{"compound": "Ge2Sc2O7 on a Si substrate", "method": "dielectric-dependent PBE0", "remark": "a learned potential made the glass; this method failed its lab check", "calculated energy gap of the insulator [eV]": 5.991}
{"compound": "amorphous Si3N4 on Si(001), slab 3 of 3", "method": "r2SCAN+rVV10", "remark": "an idealized interface; not checked against measurements", "inverse interface capacitance 1/Ci (ions relaxed) [m²/F]": 6.4, "relaxed-ion equivalent oxide thickness change ΔEOT [Å]": 2.2}